Computed values

1. orthorhombic Ag2CuF4 (space group Cmce, No. 64), +1% (001) biaxial strain, out-of-plane dimension fixed: SevenNet-0 (machine-learned potential) (remark: doubtful: it relaxed to a cell whose proportions differ from the given one's by over 8%) energy relative to the unstrained cell 0.909 meV/atom, mean in-plane stress, positive in tension 0.880 GPa
2. Fe7Al (space group I4/mmm), +1.2% biaxial strain in the (001) plane: DFT-PBEsol energy relative to the unstrained cell 2.196 meV/atom, mean in-plane stress, positive in tension 2.353 GPa
3. orthorhombic NbNi (space group Pmma, No. 51), under uniaxial strain of +1.2% in the [001] direction: PET-OMat-S (machine-learned potential) energy relative to the unstrained cell 1.525 meV/atom, uniaxial stress, positive in tension 2.803 GPa
4. cubic N12P6SZn4 (space group I-43m, No. 217), under uniaxial strain of -1.5% in the [111] direction: DFT-PBEsol energy relative to the unstrained cell 2.140 meV/atom, uniaxial stress, positive in tension -3.555 GPa
5. L12 Pd3Ti, biaxially strained by +2.4% in the (111) plane: DFT (LDA) energy relative to the unstrained cell 20.90 meV/atom, mean in-plane stress, positive in tension 9.311 GPa
6. WO3 (space group Pm-3m), +1.5% shear strain between [110] and [001]: DFT (LDA) energy relative to the unstrained cell 0.651 meV/atom, shear stress 1.031 GPa
7. tetragonal Al2CoCu (space group I4/mmm, No. 139), under uniaxial strain of +2% in the [110] direction: PET-OMAD-S (machine-learned potential) energy relative to the unstrained cell 1.050 meV/atom, uniaxial stress, positive in tension 1.348 GPa
8. CdHgOTe (space group P-4), -1.5% biaxial strain in the (001) plane: DFT-r2SCAN energy relative to the unstrained cell 1.249 meV/atom, mean in-plane stress, positive in tension -0.530 GPa